Calculated properties

compound, case, theory, remark, shortest bond length Pt-C [Å], longest bond length Pt-C [Å], height above the adsorbate-free surface's top heavy atom [Å]
amorphous Al2O3 surface at a coverage of 7.2 OH per nm², "Pt atom (in a molecule with no bond to the surface; bonded to 8 C) of intact adsorbed Pt(MeCp)Me3, surface coverage 0.90 nm⁻²", r²SCAN+rVV10, "one small patch, and a learned potential made the glass; the surface is metastable, as it has a lower form", 2.06, 2.36, 1.8